First-principles data

At the DFT (r2SCAN) level, CsInS₂ in I-4m2, No. 119 (remark: doubtful) shows a hole effective mass mh* harmonically averaged over directions of 1.387 m_0.
According to HSE06+D3(BJ), Y₄O₄IBr₃ in Cm, No. 8 has a hole effective mass mh* harmonically averaged over directions of 0.704 m_0 and an YOBr–YOI mixing energy (R-3m endmembers as reference) of 1.277 meV per atom.
At the WC level, Ce₂N₂Te in P-3m1, No. 164 shows a hole effective mass mh* harmonically averaged over directions of 0.963 m_0.
At the optB86b-vdW level, In2Ga2Se3Te in Cm shows a hole effective mass mh* harmonically averaged over directions of 0.158 m_0.
At the DFT (PBEsol) level, SnSi₂P₃ in P1, No. 1 (remark: doubtful: the gap is so narrow that the bands may be inverted) shows a hole effective mass mh* harmonically averaged over directions of 0.349 m_0.
According to DFT (PBEsol), InAlO₂ in Pna2₁, No. 33 has a hole effective mass mh* harmonically averaged over directions of 0.431 m_0, a VRH shear modulus G of 29.61 GPa, an E_VRH of 68.13 GPa, a Hill-averaged Poisson ratio of 0.150 and a longitudinal sound speed in the polycrystalline material of 3.970 km/s.
At the r2SCAN+D3(BJ) level, BaVBiO6 in P312 (remark: doubtful) shows a hole effective mass mh* harmonically averaged over directions of 2.137 m_0.
According to r2SCAN+D3(BJ), Na2CdSnSe2S2 in C2 has a hole effective mass mh* harmonically averaged over directions of 0.653 m_0.
According to DFT-LDA, Ga5PAs4 in I-4 has a hole effective mass mh* harmonically averaged over directions of 0.097 m_0, a VRH shear modulus G of 48.00 GPa, an E_VRH of 119.2 GPa, an elastic constant C11 of 131.4 GPa and an elastic constant C12 of 44.41 GPa.
At the DFT (PBEsol) level, NaGaGeSeS₃ in P1, No. 1 shows a hole effective mass mh* harmonically averaged over directions of 0.835 m_0, a VRH shear modulus G of 10.97 GPa, an E_VRH of 28.59 GPa, a highest zone-center phonon frequency of the computed cell of 386.8 1/cm, a NaGaGeS₄–NaGaGeSe₄ mixing energy (I-4 endmembers as reference) of 0.022 meV per atom and a Hill-averaged Poisson ratio of 0.302.
At the r2SCAN+D3(BJ)-ATM level, ZnGa₄P₄S in R3m, No. 160 shows a hole effective mass mh* harmonically averaged over directions of 0.281 m_0.
At the DFT (r2SCAN) level, MgPb3Sn2Te6 in P3m1 shows a hole effective mass mh* harmonically averaged over directions of 0.111 m_0.
According to DFT (PBEsol), Al₂AsSb in P-4m2, No. 115 has a hole effective mass mh* harmonically averaged over directions of 0.188 m_0, a VRH shear modulus G of 33.18 GPa, an E_VRH of 84.39 GPa, an elastic constant C11 of 112.5 GPa and an elastic constant C12 of 26.22 GPa.
According to DFT (r2SCAN), Lu₂ZrO₅ in C2/c, No. 15 (remark: doubtful) has a hole effective mass mh* harmonically averaged over directions of 2.258 m_0.
At the DFT (r2SCAN) level, Sc₃Bi₂AgSe₈ in R3m, No. 160 shows a hole effective mass mh* harmonically averaged over directions of 0.667 m_0.
At the rVV10 level, InGa₂Al₃Se₃S₃ in P31m, No. 157 shows a hole effective mass mh* harmonically averaged over directions of 0.380 m_0, a VRH shear modulus G of 16.52 GPa, an E_VRH of 42.27 GPa, a highest zone-center phonon frequency of the computed cell of 393.8 1/cm, a GaAlSeS–InAlSeS mixing energy (P3m1 endmembers as reference) of 2.093 meV per atom and a Hill-averaged Poisson ratio of 0.279.
At the DFT-LDA level, LuInSi₂O₇ in C2, No. 5 shows a hole effective mass mh* harmonically averaged over directions of 2.805 m_0.
According to DFT (PBEsol), magnesite (MgCO3) in R-3c (-0.75% biaxial strain in the (0001) plane) has a hole effective mass mh* harmonically averaged over directions of 2.872 m_0, a total energy per atom referenced to zero strain of 1.090 meV per atom and an average in-plane stress (σxx + σyy)/2 (tensile > 0) of -2.189 GPa.
At the TASK level, SrCaSn₂O₆ in Imm2, No. 44 (remark: doubtful) shows a hole effective mass mh* harmonically averaged over directions of 2.070 m_0.
At the WC level, Ag2SeI4 in I4/m (remark: doubtful) shows a hole effective mass mh* harmonically averaged over directions of 1.567 m_0.
At the DFT (PBEsol) level, Ba2Sc2Ag2Te5Se in Amm2 shows a hole effective mass mh* harmonically averaged over directions of 0.269 m_0, a VRH shear modulus G of 24.43 GPa, an E_VRH of 62.04 GPa, a highest zone-center phonon frequency of the computed cell of 207.5 1/cm, a BaScAgSe₃–BaScAgTe₃ mixing energy (Cmcm endmembers as reference) of -0.961 meV per atom and a Hill-averaged Poisson ratio of 0.270.
At the GLLB-SC level, Ga₄Se₃S₅ in P1, No. 1 shows a hole effective mass mh* harmonically averaged over directions of 1.419 m_0.
According to DFT (r2SCAN), NaCdTeI in R3m, No. 160 (remark: doubtful) has a hole effective mass mh* harmonically averaged over directions of 0.444 m_0.
At the DFT (PBEsol) level, Rb₄SSe in P4/mmm, No. 123 (remark: doubtful) shows a hole effective mass mh* harmonically averaged over directions of 2.581 m_0.